Calculated properties

We ran HSE on InSb-IV [Cmcm] and found that its DOS within ~0.4 eV of EF is 0.309 states/eV per atom.